Calculated properties

crystal & symmetry & theory & crystallographic density D$_x$ [g cm⁻³] & decomposition energy (negative if stable) [meV per atom] & density of states at the Fermi level [per eV per atom] \\
\hline
AuC$_2$Ta$_3$ & No. 164 & DFT (PBEsol) & 15.81 & 11 & 0.30 \\